{"formula": "V4Mo3Tc(111) surface", "sg": "Pmmm, No. 47", "xc": "r2SCAN", "surface energy [J/m²]": 3.0}